Computed values

Calculations on perovskite NbCaO₃(001) surface (8.2 Å film) with DFT (r2SCAN) yield an electron work function of 2.68 eV.
Calculations on Sn₂RuY(001) surface in Cmcm (7.4 Å film) with DFT (r2SCAN) yield an electron work function of 4.10 eV.
Calculations on the (110) surface of SrRh2SiGe in P4/nmm (8.5 Å film) with DFT-PBEsol yield an electron work function of 3.75 eV.
With DFT-PBEsol, we obtain for Mo₄Ta₃(101̄1) surface in R3̄m (11.4 Å film) an electron work function of 3.92 eV.
With DFT (r2SCAN), we obtain for Cu₇Au₆(101̄1) surface in R3̄m (8.4 Å film) an electron work function of 4.72 eV.
Calculations on the (110) surface of TiNb2Mo in Fm-3m (4.5 Å film) with SG4 yield an electron work function of 4.30 eV.
With DFT-PBEsol, we obtain for the (100) surface of RuIr2Co in I4/mmm (3.7 Å film) an electron work function of 5.37 eV.
Calculations on the (100) surface of La3Ni2Ge2 in Immm (6.4 Å film) with hybrid DFT (HSE06) yield an electron work function of 2.86 eV.
Calculations on the (010) surface of Ag2In in Pnma (8.4 Å film) with HISS yield an electron work function of 4.19 eV.
Calculations on Au₈Sb(100) surface in I4/mmm (8.9 Å film) with DFT-PBEsol yield an electron work function of 4.97 eV.
Calculations on WSiC₂(112̄0) surface in R3m (4.6 Å film) with DFT-PBEsol yield an electron work function of 4.67 eV.
With DFT (r2SCAN), we obtain for FeLaSi₂(100) surface in Cmcm (4.1 Å film) an electron work function of 3.28 eV.
Calculations on MnCuBaSe₃(110) surface in Cmcm (7.6 Å film) with r2SCAN+rVV10 yield an electron work function of 4.31 eV.
Calculations on the (110) surface of Y3Te2Se in I4/mmm (5.9 Å film) with HISS yield an electron work function of 3.15 eV.
With DFT-PBEsol, we obtain for Ga₃RuCa₂(101̄0) surface in P6₃/mmc (4.7 Å film) an electron work function of 2.66 eV.
Calculations on a (100)-oriented slab of PtTe₅ (about 10 Å thick, with S for the outermost Te) with hybrid DFT (HSE06) (remark: doubtful) yield an electron work function of 5.91 eV.
With hybrid DFT (HSE06), we obtain for HgPdLa(101̄0) surface in P6̄2m (13.4 Å film) an electron work function of 3.06 eV.
Calculations on Al₂Co₃Nb(101) surface in P4/mmm (10.6 Å film) with r2SCAN+rVV10 yield an electron work function of 4.16 eV.
With hybrid DFT (HSE06), we obtain for NiIr₂(001) surface in Pnma (15.8 Å film) an electron work function of 5.13 eV.
With DFT (r2SCAN), we obtain for an indium substitutional on zirconium in a sheet of PtZrSSe₃ (1 in 6) (remark: doubtful) an electron work function of 5.80 eV.
With DFT (r2SCAN), we obtain for AgRhMg₆(100) surface in I4/mmm (6.8 Å film) an electron work function of 3.87 eV.
Calculations on the (010) surface of Nb2NiAs in P21/m (3.6 Å film) with DFT (r2SCAN) yield an electron work function of 4.11 eV.
Calculations on Au₃Co₂Hf₃(101̄0) surface in P6̄2m (12.0 Å film) with N12 yield an electron work function of 3.62 eV.
With rev-vdW-DF2, we obtain for GaZnTi(112̄0) surface in P6̄m2 (12.5 Å film) an electron work function of 4.67 eV.